First-principles data

According to r2SCAN meta-GGA, CaPd3Bi3 in C2/m has a cell volume per atom of 23 Å^3/atom.
At the r2SCAN meta-GGA level, BaAl2Ti2O8 in #147 shows a calculated minimum direct energy gap of 5.29 eV.